## LaLuSeS2 (Pnma, no. 62)
r2SCAN results
calculated band gap: 1.95 eV